We ran DFT (r2SCAN) on RbNb₃O₈ in Pmmn and found that its a-axis hole effective mass is 3.2 m₀ and its b-axis hole effective mass is 11 m₀. When Sr2TcO3N in Cmcm is calculated with DFT (r2SCAN), the mean atomic volume is 14 Å^3/atom. When ZrPd₃Zn₂ in P3̄m1 is calculated with DFT (r2SCAN), the interband imaginary permittivity ε″ at 0.5 eV is 87, the interband imaginary permittivity ε″ at 0.75 eV is 56, the interband imaginary permittivity ε″ at 1 eV is 29, the interband imaginary permittivity ε″ at 1.25 eV is 18, the interband imaginary permittivity ε″ at 1.5 eV is 15 and the interband imaginary permittivity ε″ at 2 eV is 10. We ran r2SCAN+rVV10 on PtBi₅ in Cm and found that its reflectance at 450 nm is 67 %, its reflectance at 550 nm is 69 %, its reflectance at 633 nm is 69 % and its reflectance at 650 nm is 68 %.